formula, space group, functional, energy difference ΔE relative to the diamond-type (A4) structure [meV/atom]
Si, Ia-3, GGA-PBEsol, 120.1